Computed values

hexagonal Sc₂AsSe (#194) by r2SCAN -> color coordinate difference a* − b* -1.3
orthorhombic MoNiB₂ (#62), (102) face, spin polarisation off by r2SCAN -> surface energy per unit area 3.0 J/m2
ZnAlAsS (R3m) by HSE06 -> theoretical energy band gap 2.3 eV
tetragonal Sc₇In₃N₂ (#139), element: Sc by r2SCAN+U+V (U and V by linear response) -> maximum atomic moment m_max within r²SCAN+U+V 0.00 Bohr magnetons
tetragonal ZrMoAl₆ (#123) by r2SCAN -> calculated density 4.52 g/cc, energy relative to competing phases 27 meV per atom, cohesion energy 4.52 eV/atom, density of states at the Fermi level 0.29 per eV per atom
cubic Ba₄SiAs₄ (#218) by r2SCAN+rVV10 -> theoretical energy band gap 1.2 eV
tetragonal Ho₄H₉ (#139) by phonons alone in r2SCAN, at 300 K -> electronic mean free path ℓ at room temperature calculated with r²SCAN 6.3 nm
orthorhombic Sr₅Sn₂P₆ (#55), (100) face by r2SCAN+rVV10 -> surface energy per unit area 0.7 J/m2
triclinic Ca₄ZrN₄ (#2) by r2SCAN -> formation energy from the elements -1.3 eV/atom
Ta6Mo (C2/m), (31-1) surface by r2SCAN -> surface energy per unit area 2.6 J/m2
orthorhombic Ag₂HgGeSe₂S₂ (#31) by HSE06 -> total magnetic moment per atom 0.0 μ_B/atom
rhombohedral MgHgTe₂ (#160) by HSE06 -> theoretical energy band gap 1.0 eV